Relaxed structures from a DFT study of V2AlC (P63/mmc); MAX-phase structure, in shear on (0001) along [2-1-10]

They can include metastable forms, forms that only their symmetry keeps from distorting, and reference structures, such as a clean host or a free molecule. Many lattices were held, and may come from another functional.

The crystal (V2AlC), relaxed in r2SCAN with its shear strain held at 1.4% and its other strains free:
{"group": "C2/c", "cell": {"a": 2.884, "b": 4.996, "c": 13.119, "beta": 90.8}, "sites": [["Al", "4e", 0, 0.3336, 0.25], ["C", "4a", 0, 0, 0], ["V", "8f", 0.0024, 0.3333, 0.5858]]}

The crystal (V2AlC), relaxed in r2SCAN with its shear strain held at 3.5% and its other strains free:
{"group": "C2/c", "cell": {"a": 2.883, "b": 4.996, "c": 13.144, "beta": 92.0}, "sites": [["Al", "4e", 0, 0.335, 0.25], ["C", "4a", 0, 0, 0], ["V", "8f", 0.0063, 0.3333, 0.5857]]}

The crystal (V2AlC), relaxed in r2SCAN with its shear strain held at 7% and its other strains free:
{"group": "C2/c", "cell": {"a": 2.878, "b": 4.999, "c": 13.224, "beta": 93.98}, "sites": [["Al", "4e", 0, 0.34, 0.25], ["C", "4a", 0, 0, 0], ["V", "8f", 0.013, 0.3329, 0.5855]]}

The crystal (V2AlC), relaxed in r2SCAN with its shear strain held at 10.5% and its other strains free:
{"group": "C2/c", "cell": {"a": 2.872, "b": 5.001, "c": 13.351, "beta": 95.92}, "sites": [["Al", "4e", 0, 0.3481, 0.75], ["C", "4a", 0, 0, 0], ["V", "8f", 0.0214, 0.3324, 0.085]]}

The crystal (V2AlC), relaxed in r2SCAN with its shear strain held at 17.5% and its other strains free:
{"group": "C2/c", "cell": {"a": 2.872, "b": 4.998, "c": 13.508, "beta": 92.45}, "sites": [["Al", "4e", 0, 0.3748, 0.25], ["C", "4c", 0.25, 0.25, 0], ["V", "8f", 0.2168, 0.083, 0.4168]]}

The crystal (V2AlC), relaxed in r2SCAN with its shear strain held at 12.25% and its other strains free:
{"group": "C2/c", "cell": {"a": 2.87, "b": 5.002, "c": 13.388, "beta": 95.42}, "sites": [["Al", "4e", 0, 0.3967, 0.75], ["C", "4d", 0.25, 0.25, 0.5], ["V", "8f", 0.192, 0.0823, 0.9153]]}

The crystal (V2AlC), relaxed in r2SCAN with its shear strain held at 15.75% and its other strains free:
{"group": "C2/c", "cell": {"a": 2.868, "b": 5.001, "c": 13.464, "beta": 93.42}, "sites": [["Al", "4e", 0, 0.1163, 0.75], ["C", "4d", 0.25, 0.25, 0.5], ["V", "8f", 0.2063, 0.4176, 0.9161]]}

The crystal (V2AlC), relaxed in r2SCAN with its shear strain held at 14% and its other strains free:
{"group": "C2/c", "cell": {"a": 2.868, "b": 5.003, "c": 13.423, "beta": 94.41}, "sites": [["Al", "4e", 0, 0.3907, 0.25], ["C", "4c", 0.25, 0.25, 0], ["V", "8f", 0.1985, 0.0824, 0.4157]]}

The crystal (V2AlC), relaxed in PBEsol with its shear strain held at 1.4% and its other strains free:
{"group": "C2/c", "cell": {"a": 2.878, "b": 4.986, "c": 13.035, "beta": 90.8}, "sites": [["Al", "4e", 0, 0.3336, 0.25], ["C", "4a", 0, 0, 0], ["V", "8f", 0.0027, 0.3333, 0.5852]]}

The crystal (V2AlC), relaxed in PBEsol with its shear strain held at 3.5% and its other strains free:
{"group": "C2/c", "cell": {"a": 2.877, "b": 4.987, "c": 13.058, "beta": 92.0}, "sites": [["Al", "4e", 0, 0.3351, 0.25], ["C", "4a", 0, 0, 0], ["V", "8f", 0.007, 0.3333, 0.5851]]}

The crystal (V2AlC), relaxed in PBEsol with its shear strain held at 7% and its other strains free:
{"group": "C2/c", "cell": {"a": 2.873, "b": 4.987, "c": 13.143, "beta": 93.98}, "sites": [["Al", "4e", 0, 0.3402, 0.75], ["C", "4a", 0, 0, 0], ["V", "8f", 0.0147, 0.3331, 0.0849]]}

The crystal (V2AlC), relaxed in PBEsol with its shear strain held at 10.5% and its other strains free:
{"group": "C2/c", "cell": {"a": 2.867, "b": 4.989, "c": 13.27, "beta": 95.92}, "sites": [["Al", "4e", 0, 0.3486, 0.25], ["C", "4a", 0, 0, 0], ["V", "8f", 0.0239, 0.3328, 0.5844]]}

The crystal (V2AlC), relaxed in PBEsol with its shear strain held at 17.5% and its other strains free:
{"group": "C2/c", "cell": {"a": 2.867, "b": 4.986, "c": 13.43, "beta": 92.51}, "sites": [["Al", "4e", 0, 0.3729, 0.75], ["C", "4d", 0.25, 0.25, 0.5], ["V", "8f", 0.2197, 0.0833, 0.9175]]}

The crystal (V2AlC), relaxed in PBEsol with its shear strain held at 12.25% and its other strains free:
{"group": "C2/c", "cell": {"a": 2.865, "b": 4.99, "c": 13.311, "beta": 95.47}, "sites": [["Al", "4e", 0, 0.3958, 0.25], ["C", "4c", 0.25, 0.25, 0], ["V", "8f", 0.1955, 0.0828, 0.416]]}

The crystal (V2AlC), relaxed in PBEsol with its shear strain held at 15.75% and its other strains free:
{"group": "C2/c", "cell": {"a": 2.864, "b": 4.989, "c": 13.386, "beta": 93.48}, "sites": [["Al", "4e", 0, 0.118, 0.75], ["C", "4d", 0.25, 0.25, 0.5], ["V", "8f", 0.2101, 0.417, 0.9169]]}

The crystal (V2AlC), relaxed in PBEsol with its shear strain held at 14% and its other strains free:
{"group": "C2/c", "cell": {"a": 2.864, "b": 4.99, "c": 13.346, "beta": 94.47}, "sites": [["Al", "4e", 0, 0.1105, 0.25], ["C", "4c", 0.25, 0.25, 0], ["V", "8f", 0.2022, 0.4171, 0.4164]]}

The crystal (V2AlC), relaxed in RPBE with its shear strain held at 1.4% and its other strains free:
{"group": "C2/c", "cell": {"a": 2.922, "b": 5.062, "c": 13.229, "beta": 90.8}, "sites": [["Al", "4e", 0, 0.3336, 0.25], ["C", "4a", 0, 0, 0], ["V", "8f", 0.0027, 0.3333, 0.585]]}

The crystal (V2AlC), relaxed in RPBE with its shear strain held at 3.5% and its other strains free:
{"group": "C2/c", "cell": {"a": 2.921, "b": 5.062, "c": 13.253, "beta": 92.0}, "sites": [["Al", "4e", 0, 0.335, 0.25], ["C", "4a", 0, 0, 0], ["V", "8f", 0.0068, 0.3333, 0.5849]]}

The crystal (V2AlC), relaxed in RPBE with its shear strain held at 7% and its other strains free:
{"group": "C2/c", "cell": {"a": 2.917, "b": 5.063, "c": 13.337, "beta": 93.98}, "sites": [["Al", "4e", 0, 0.34, 0.75], ["C", "4a", 0, 0, 0], ["V", "8f", 0.0143, 0.3331, 0.0846]]}

The crystal (V2AlC), relaxed in RPBE with its shear strain held at 10.5% and its other strains free:
{"group": "C2/c", "cell": {"a": 2.912, "b": 5.065, "c": 13.465, "beta": 95.92}, "sites": [["Al", "4e", 0, 0.3483, 0.25], ["C", "4a", 0, 0, 0], ["V", "8f", 0.0234, 0.3328, 0.5842]]}

The crystal (V2AlC), relaxed in RPBE with its shear strain held at 17.5% and its other strains free:
{"group": "C2/c", "cell": {"a": 2.914, "b": 5.061, "c": 13.626, "beta": 92.52}, "sites": [["Al", "4e", 0, 0.3741, 0.25], ["C", "4c", 0.25, 0.25, 0], ["V", "8f", 0.2193, 0.0835, 0.4177]]}

The crystal (V2AlC), relaxed in RPBE with its shear strain held at 12.25% and its other strains free:
{"group": "C2/c", "cell": {"a": 2.911, "b": 5.065, "c": 13.507, "beta": 95.48}, "sites": [["Al", "4e", 0, 0.1037, 0.75], ["C", "4d", 0.25, 0.25, 0.5], ["V", "8f", 0.1951, 0.4171, 0.9162]]}

The crystal (V2AlC), relaxed in RPBE with its shear strain held at 15.75% and its other strains free:
{"group": "C2/c", "cell": {"a": 2.911, "b": 5.064, "c": 13.584, "beta": 93.5}, "sites": [["Al", "4e", 0, 0.3827, 0.25], ["C", "4c", 0.25, 0.25, 0], ["V", "8f", 0.2099, 0.0831, 0.4171]]}

The crystal (V2AlC), relaxed in RPBE with its shear strain held at 14.87% and its other strains free:
{"group": "C2/c", "cell": {"a": 2.91, "b": 5.065, "c": 13.563, "beta": 93.99}, "sites": [["Al", "4e", 0, 0.3867, 0.25], ["C", "4c", 0.25, 0.25, 0], ["V", "8f", 0.2053, 0.0829, 0.4168]]}

The crystal (V2AlC), relaxed in RPBE with its shear strain held at 14% and its other strains free:
{"group": "C2/c", "cell": {"a": 2.91, "b": 5.065, "c": 13.543, "beta": 94.48}, "sites": [["Al", "4e", 0, 0.3902, 0.25], ["C", "4c", 0.25, 0.25, 0], ["V", "8f", 0.2018, 0.083, 0.4166]]}
